Compound; Symmetry; System; Functional; Result
NaSbI4; P2/c; (111) surface; r2SCAN+rVV10; surface energy per unit area 0.21 J/m²
Tl2IrF6; P-3m1; -; DFT (r2SCAN); "maximum local magnetic moment 0.52 μ_B; net magnetization 0.00 T; energy of the lowest non-ferromagnetic order relative to the ferromagnetic state -2 meV per magnetic atom"
Fe8Co2Ga; C2/m; (401) surface; DFT (r2SCAN); surface energy per unit area 2.42 J/m²
Ga4Sb2S9; #165; -; perturbation theory (r2SCAN); ε∞ (AMSET input) 12.4
Sc2TiPt3; #71; -; revTPSS; ΔEf -1.07 eV atom⁻¹
Cu2ZnSiTe3S; #8; -; DFT (r2SCAN); "ρ_calc 5.46 g cm⁻³; decomposition energy ΔEd (compound minus competing phases) 48 meV atom⁻¹; cohesive energy 3.27 eV atom⁻¹"
V3Si2O8; #64; start: HSE06; spin-polarised G₀W₀@HSE06 (with PBEsol+U's spin-orbit coupling added); "SOC-corrected G₀W₀ bandgap (HSE06 starting point) 1.89 eV; CBM spin splitting (G0W0+SOC, HSE06 starting point) 0.00 eV; E(lowest empty d) − E_CBM (G₀W₀/HSE06 + SOC) 0.00 eV"
AuAsS; P21/m; -; r2SCAN+rVV10; volume 22.3 A^3/atom